formula & space group & case & method & result \\
\hline
Si & Ia-3 & +0.5% biaxial strain in the (111) plane & vdW-DF2 & energy relative to the unstrained cell 0.536 meV/atom; mean in-plane stress, positive in tension 0.829 GPa \\
PtSBr2 & P21/m & -1% biaxial strain in the (100) plane & r2SCAN+rVV10 & energy relative to the unstrained cell 1.047 meV/atom; mean in-plane stress, positive in tension -0.686 GPa \\
InGa$_{2}$N$_{3}$ & Imm2, no. 44 & +2% biaxial strain in the (100) plane, other dimensions held & DFT (PBEsol) & energy relative to the unstrained cell 11.41 meV/atom; mean in-plane stress, positive in tension 7.594 GPa \\
β-zirconium(IV) molybdate & - & -2.25% uniaxial strain along [001] & r2SCAN+rVV10 & energy relative to the unstrained cell 3.347 meV/atom; uniaxial stress, positive in tension -3.733 GPa \\
SiC & P3m1 & +3% biaxial strain in the (11-20) plane & WC & energy relative to the unstrained cell 30.95 meV/atom; mean in-plane stress, positive in tension 14.96 GPa \\
SnSiGe$_{2}$ & P3m1, no. 156 & +4.5% uniaxial strain along [1-100] & r2SCAN meta-GGA & energy relative to the unstrained cell 16.70 meV/atom; uniaxial stress, positive in tension 4.741 GPa \\
CaAl$_{2}$Te$_{4}$ & P4/nbm, no. 125 & +1% biaxial strain in the (001) plane & r2SCAN meta-GGA & energy relative to the unstrained cell 1.110 meV/atom; mean in-plane stress, positive in tension 0.543 GPa \\
La2PtCu & Amm2 & -3.6% biaxial strain in the (100) plane, other dimensions held & MACE-MPA-0 (machine-learned potential) & energy relative to the unstrained cell 25.12 meV/atom; mean in-plane stress, positive in tension -4.824 GPa \\
Cs$_{2}$SeI$_{4}$ & I4/mmm, no. 139 & -3% biaxial strain in the (001) plane & DFT (PBEsol) & energy relative to the unstrained cell 4.177 meV/atom; mean in-plane stress, positive in tension -0.503 GPa \\
Ga4TeS3 & P3m1 & -1.5% biaxial strain in the (0001) plane & r2SCAN+D3(BJ) & energy relative to the unstrained cell 4.504 meV/atom; mean in-plane stress, positive in tension -2.091 GPa \\
NaLiCdTiO$_{4}$ & I-4, no. 82 & +3% biaxial strain in the (001) plane, other dimensions held & CHGNet 0.3.0 (machine-learned potential) & energy relative to the unstrained cell 9.065 meV/atom; mean in-plane stress, positive in tension 3.231 GPa \\
alpha-Si3N4 & P31c & +4.5% biaxial strain in the (11-20) plane & DFT (PBEsol) & energy relative to the unstrained cell 58.06 meV/atom; mean in-plane stress, positive in tension 18.81 GPa \\
Be2SnSiAs4 & I-4 & -1.6% biaxial strain in the (110) plane & r2SCAN+rVV10 & energy relative to the unstrained cell 5.863 meV/atom; mean in-plane stress, positive in tension -2.934 GPa \\
chalcopyrite zinc silicon nitride & - & +2% biaxial strain in the (110) plane, other dimensions held & PET-OMat-S (machine-learned potential) & energy relative to the unstrained cell 11.59 meV/atom; mean in-plane stress, positive in tension 8.435 GPa \\
MgScCu$_{4}$ & F-43m, no. 216 & -2% uniaxial strain along [111] & SevenNet-l3i5 (machine-learned potential) & energy relative to the unstrained cell 2.204 meV/atom; uniaxial stress, positive in tension -2.406 GPa \\
In$_{2}$Al$_{4}$P$_{3}$As$_{3}$ & P3m1, no. 156 & +2% biaxial strain in the (0001) plane, other dimensions held & DFT (PBEsol) & energy relative to the unstrained cell 9.727 meV/atom; mean in-plane stress, positive in tension 3.210 GPa \\